{"formula": "Hf2VS2Se4", "sg": "P3m1", "xc": "rVV10", "calculated E_gap [eV]": 0.00}
{"formula": "CaLa2In", "sg": "P4/mmm", "xc": "mBEEF", "heat of formation [eV per atom]": -0.26}
{"formula": "ordered Sc0.75Al0.25N", "sg": "Pm-3m", "case": "at 10 GPa", "xc": "r2SCAN meta-GGA", "calculated E_gap [eV]": 0.73}
{"formula": "InGaAlVAs4", "sg": "Pm", "case": "+2.4% uniaxial strain along [100]", "xc": "SevenNet-0 (machine-learned potential)", "lowest ω_opt(Γ) (< 0 if imaginary) [cm-1]": 45.98}
{"formula": "Co3NiMn4", "sg": "Im-3m", "xc": "DFT (PBEsol)", "remark": "without LO-TO splitting", "highest phonon wavenumber at q = 0 (without LO–TO splitting) [cm-1]": 314}
{"formula": "ScSbO4", "sg": "P2/c", "xc": "HSE06+BSE", "refractive index n at 589 nm with electron-hole interaction": 2.134}
{"formula": "Mo2Ir", "sg": "P-6m2", "xc": "DFT (PBEsol)", "heat of formation [eV per atom]": 0.00}
{"formula": "Sb4AlNAs4", "sg": "I-4", "case": "-1% uniaxial strain along [110]", "xc": "HSE06 hybrid DFT", "remark": "doubtful", "calculated E_gap [eV]": 0.28}
{"formula": "Hf3ZrO", "sg": "Pm-3m", "xc": "vdW-DF-C09", "atomic volume [Å³ per atom]": 17.9}
{"formula": "LiCuGa2Se4", "sg": "I-42m", "case": "-0.5% uniaxial strain along [100]", "xc": "DFT (PBEsol)", "E(ε) − E(0) [meV per atom]": 0.069, "uniaxial stress σ (positive in tension) [GPa]": -0.199}
{"formula": "IrSiS", "sg": "P21/c", "xc": "PET-MAD-S 1.6 (machine-learned potential)", "G_H [GPa]": 101.1, "VRH-averaged elastic modulus E [GPa]": 247.8, "Poisson's ratio from the Hill-averaged bulk and shear moduli": 0.226, "longitudinal sound speed in the polycrystalline material [km/s]": 5.707, "S-wave velocity of the polycrystalline material [km/s]": 3.397, "θ_D from elastic constants [K]": 444.9}
{"formula": "rock salt ZrC", "sg": "Fm-3m", "case": "+3% biaxial strain in the (110) plane, other dimensions held", "xc": "MS2", "calculated E_gap [eV]": 0.00}
{"formula": "ScGe2InSe5", "sg": "P3m1", "xc": "r2SCAN+rVV10", "lowest ω_opt(Γ) (< 0 if imaginary) [cm-1]": 26.11}
{"formula": "SnSi2", "sg": "I41/amd", "xc": "HSE06 hybrid DFT", "calculated E_gap [eV]": 0.62}
{"formula": "Na2CaCl4", "sg": "C2/m", "xc": "HSE06 hybrid DFT", "bulk modulus B_0 [GPa]": 18}
{"formula": "ordered Sc0.6In0.2Al0.2N", "sg": "Imm2", "xc": "HSE06 hybrid DFT", "heat of formation [eV per atom]": -1.38}
{"formula": "ordered CdSi1.5Ge0.5O5", "sg": "P-1", "xc": "r2SCAN meta-GGA", "remark": "without LO-TO splitting", "highest phonon wavenumber at q = 0 (without LO–TO splitting) [cm-1]": 1006}
{"formula": "Na2TeI6", "sg": "P-31m", "case": "on the lattice of Ag2TeI6", "xc": "r2SCAN+D3(BJ)", "lowest ω_opt(Γ) (< 0 if imaginary) [cm-1]": 27.08}
{"formula": "K2BaMoWO8", "sg": "R3m", "xc": "DFT (PBEsol)", "heat of formation [eV per atom]": -2.40}
{"formula": "CoN", "sg": "F-43m", "case": "at 12 GPa", "xc": "vdW-DF", "remark": "without LO-TO splitting", "highest phonon wavenumber at q = 0 (without LO–TO splitting) [cm-1]": 621}
{"formula": "FrK3Br4", "sg": "Cmmm", "xc": "TM", "harmonic average of the effective mass of holes over crystal directions [m_0]": 1.526}
{"formula": "CaAl2Te4", "sg": "P4/nbm", "case": "-0.5% biaxial strain in the (001) plane", "xc": "ωB97X", "calculated lowest direct bandgap [eV]": 6.253}
{"formula": "RaCd2Bi2", "sg": "P-3m1", "xc": "HISS", "lowest ω_opt(Γ) (< 0 if imaginary) [cm-1]": 32.11}
{"formula": "ordered HfTa1.5Nb0.5C3", "sg": "P-3m1", "xc": "DFT (PBEsol)", "room-temperature resistivity [μΩ-cm]": 22.5}
{"formula": "Ba2MgS2Cl2", "sg": "I4/mmm", "xc": "SevenNet-0 (machine-learned potential)", "atomic volume [Å³ per atom]": 29.0}
{"formula": "YZrPd2Sb2", "sg": "P-3m1", "xc": "HSE06 hybrid DFT", "DOS within ~0.2 eV of E_F [states/eV per atom]": 0.366}
{"formula": "HfNb2WN4", "sg": "Pmm2", "xc": "PBEsol+DMFT", "maximum dynamically screened moment of a d shell in the paramagnetic state [μ_B]": 0.071, "largest equal-time local magnetic moment of any d shell [μ_B]": 1.569, "quasiparticle mass enhancement": 1.048}
{"formula": "Fe2Pt3Mn", "sg": "C2/m", "xc": "r2SCAN+rVV10", "remark": "not the ground state", "DOS within ~0.2 eV of E_F [states/eV per atom]": 0.598, "spin polarization around the Fermi energy [%]": -48.63, "max. atomic spin moment m_s [μ_B]": 4.007}
{"formula": "Co2RuSn", "sg": "Fm-3m", "xc": "PET-OMat-S (machine-learned potential)", "remark": "without LO-TO splitting", "highest phonon wavenumber at q = 0 (without LO–TO splitting) [cm-1]": 210}
{"formula": "Zr2Co2Ag", "sg": "C2/m", "xc": "r2SCAN meta-GGA", "remark": "doubtful: two programs disagree under PBEsol", "max. atomic spin moment m_s [μ_B]": 0.929}
{"formula": "CsRb2MgBr5", "sg": "Immm", "case": "-0.75% biaxial strain in the (100) plane", "xc": "mBEEF", "atomic volume [Å³ per atom]": 37.8}
{"formula": "YHBr2", "sg": "P63/mmc", "xc": "HSE06+D3", "calculated E_gap [eV]": 4.70}